Calculated properties

[r2SCAN+rVV10] α-cristobalite SiO₂(101) with a single-silanol density of 4.9 nm⁻², reaction Y-O-H* + Ti(OMe)4 → Y-O-Ti(OMe)3* + MeOH (next cycle's ligand exchange; following O-H* + YCp3 → O-Y(C5H5)2* + CpH and then O-Y(C5H5)2* + H2O → O-Y(C5H5)(OH)* + CpH and then O-Y(C5H5)(OH)* + H2O → O-Y(OH)2* + CpH; the grafted Y is bonded to three O and one OH of the surface), 1.63 nm² cell (remark: not checked against measurements; a surface group had already gained or lost an atom, unlike in the equation; the reference surface relaxed to a lower form; the starting fragment isn't quite the equation's): E_ads before reaction (negative = bound) = -2.40 eV, reaction energy from separated reactants to separated products = -1.08 eV, E_rxn at the preferred site among those considered (non-interacting reactants to non-interacting products) = -1.16 eV, reaction energy ΔE from non-interacting reactants to adsorbed products, desorption not included = -1.69 eV, ΔE for desorption of the volatile product = 0.61 eV